Ti4VC5 (C2/m) by DFT-r2SCAN -> K0 275 GPa
Ag2HgSnS4 (I-42m) by DFT-HSE06 -> computed minimum vertical gap between the valence and conduction bands 0.95 eV [experimental value: Ag2HgSnS4 (wurtzite-stannite, Pmn21): band gap = 1.32 eV]